DFT results

formula; symmetry; case; theory; calculated band gap [eV]; expt.
RbBS3(001) surface; P21/c; 8.4 Å thick; WC; 2.25; -
ZnGa2PoTe3; Cm; -; SCAN0; 1.63; -
Ti2VSi2Ge(010) surface; Cmmm; 8.6 Å thick; DFT-HSE06; 0.00; -
Co-Ag-Cu compound Co2Ag2Cu; C2/m; -; DFT-HSE06; 0.00; -
Sr4Sn2SbP3; Cm; -; SOGGA11-X; 2.04; -
Ru-Rh-Ni-Cu compound RuRhNi2Cu8; I4/mmm; -; DFT-HSE06; 0.00; -
Ti-Ru-Au compound Ti2RuAu; P4/mmm; (110) surface, 4.3 Å thick; DFT-HSE06; 0.00; -
PtNi3; I4/mmm; (100) surface, 3.6 Å film; r²SCAN+rVV10; 0.00; -
Ag2AlBSe4(100) surface; I-4; 14.4 Å thick; HSE03; 1.32; -
FePt2Ni8; C2/m; -; DFT-HSE06; 0.00; -
half-Heusler LiZnAs; F-43m; -; DFT-HSE06; 1.51; band gap = 1.51 eV
rock-salt lutetium monosulfide; -; -; r²SCAN+D4+SOC; 0.00; -